DFT results

Compound & System & Method & Remark & Result \\
\hline
Ar + W system (two neutral atoms in free space) & lowest electronic state found, head-on collision, by centre-of-mass energy & scalar-relativistic Hartree-Fock & not checked against measurements; lacks spin-orbit coupling, which matters here & distance of closest approach at 1 eV 2.488 Å; distance of closest approach at 3 eV 2.094 Å; distance of closest approach at 10 eV 1.736 Å; distance of closest approach at 30 eV 1.420 Å; distance of closest approach at 100 eV 1.100 Å \\
Li + Mg system (two neutral atoms in free space) & lowest electronic state found, head-on collision, by centre-of-mass energy & scalar-relativistic r2SCAN & not checked against measurements & distance of closest approach at 1 eV 2.056 Å; distance of closest approach at 3 eV 1.646 Å; distance of closest approach at 10 eV 1.149 Å; distance of closest approach at 30 eV 0.826 Å; distance of closest approach at 100 eV 0.569 Å; distance of closest approach at 300 eV 0.3554 Å \\
P + Ru system (two neutral atoms in free space) & lowest electronic state found, head-on collision, by centre-of-mass energy & scalar-relativistic ωB97M-V & not checked against measurements & distance of closest approach at 1000 eV 0.535 Å; distance of closest approach at 3000 eV 0.3642 Å \\
an isolated pair of neutral S and Bi atoms & lowest electronic state found, head-on collision, by centre-of-mass energy & scalar-relativistic LDA & not checked against measurements; lacks spin-orbit coupling, which matters here & distance of closest approach at 1 eV 1.785 Å; distance of closest approach at 3 eV 1.728 Å; distance of closest approach at 10 eV 1.595 Å; distance of closest approach at 30 eV 1.396 Å; distance of closest approach at 100 eV 1.115 Å \\
Tc + Lu system (two neutral atoms in free space) & lowest electronic state found, head-on collision, by centre-of-mass energy & scalar-relativistic PBE0 & not checked against measurements & distance of closest approach at 1 eV 1.781 Å; distance of closest approach at 3 eV 1.702 Å; distance of closest approach at 10 eV 1.550 Å; distance of closest approach at 30 eV 1.367 Å; distance of closest approach at 100 eV 1.139 Å; distance of closest approach at 300 eV 0.926 Å \\
an isolated pair of neutral Ti and Pb atoms & lowest electronic state found, head-on collision, by centre-of-mass energy & scalar-relativistic MP2 & not checked against measurements & distance of closest approach at 300 eV 0.894 Å; distance of closest approach at 1000 eV 0.652 Å; distance of closest approach at 3000 eV 0.4639 Å \\
Be + Zn system (two neutral atoms in free space) & lowest electronic state found, head-on collision, by centre-of-mass energy & scalar-relativistic LDA & not checked against measurements & distance of closest approach at 1000 eV 0.2982 Å; distance of closest approach at 3000 eV 0.1813 Å \\
an isolated pair of neutral Be and Au atoms & lowest electronic state found, head-on collision, by centre-of-mass energy & scalar-relativistic LDA & not checked against measurements & distance of closest approach at 1 eV 1.477 Å; distance of closest approach at 3 eV 1.404 Å; distance of closest approach at 10 eV 1.249 Å; distance of closest approach at 30 eV 1.050 Å; distance of closest approach at 100 eV 0.812 Å; distance of closest approach at 300 eV 0.595 Å \\
P + Tc system (two neutral atoms in free space) & lowest electronic state found, head-on collision, by centre-of-mass energy & scalar-relativistic MP2 & not checked against measurements & distance of closest approach at 1000 eV 0.532 Å; distance of closest approach at 3000 eV 0.3615 Å \\
Tl + Pb system (two neutral atoms in free space) & lowest electronic state found, head-on collision, by centre-of-mass energy & scalar-relativistic MP2 & not checked against measurements; lacks spin-orbit coupling, which matters here & distance of closest approach at 1 eV 2.200 Å; distance of closest approach at 3 eV 2.069 Å; distance of closest approach at 10 eV 1.850 Å; distance of closest approach at 30 eV 1.612 Å; distance of closest approach at 100 eV 1.336 Å \\
Ti + Ni system (two neutral atoms in free space) & lowest electronic state found, head-on collision, by centre-of-mass energy & scalar-relativistic r2SCAN & not checked against measurements; r2SCAN's free Ti atom has a configuration that isn't the lowest in CCSD(T) & distance of closest approach at 1 eV 1.510 Å; distance of closest approach at 3 eV 1.436 Å; distance of closest approach at 10 eV 1.295 Å; distance of closest approach at 30 eV 1.123 Å; distance of closest approach at 100 eV 0.903 Å \\
an isolated pair of neutral Al and Pb atoms & lowest electronic state found, head-on collision, by centre-of-mass energy & scalar-relativistic MP2 & not checked against measurements & distance of closest approach at 300 eV 0.828 Å \\
Ti + Cr system (two neutral atoms in free space) & lowest electronic state found, head-on collision, by centre-of-mass energy & scalar-relativistic LDA & not checked against measurements & distance of closest approach at 1000 eV 0.4986 Å; distance of closest approach at 3000 eV 0.3338 Å \\
an isolated pair of neutral Xe and Hg atoms & lowest electronic state found, head-on collision, by centre-of-mass energy & scalar-relativistic MP2 & not checked against measurements & distance of closest approach at 1000 eV 0.785 Å; distance of closest approach at 3000 eV 0.576 Å \\
Mg + Ca system (two neutral atoms in free space) & lowest electronic state found, head-on collision, by centre-of-mass energy & scalar-relativistic MP2 & not checked against measurements; less sure, as one determinant describes the pair poorly & distance of closest approach at 1 eV 2.859 Å; distance of closest approach at 3 eV 2.261 Å; distance of closest approach at 10 eV 1.652 Å \\
Be + Ar system (two neutral atoms in free space) & lowest electronic state found, head-on collision, by centre-of-mass energy & scalar-relativistic PBE0 & not checked against measurements & distance of closest approach at 1 eV 2.100 Å; distance of closest approach at 3 eV 1.617 Å; distance of closest approach at 10 eV 1.260 Å; distance of closest approach at 30 eV 0.994 Å; distance of closest approach at 100 eV 0.696 Å; distance of closest approach at 300 eV 0.4515 Å \\